tetragonal TiNiPdZn intermetallic (#119) | DFT-r2SCAN | plasma frequency 1.91 eV | rms Fermi velocity 2.83 ×10⁵ m/s | resistivity times mean free path 46.5 ×10⁻¹⁶ Ω m² | lowest plasma frequency 1.85 eV | highest plasma frequency 1.94 eV | resistivity times mean free path along best axis 38.8 ×10⁻¹⁶ Ω m²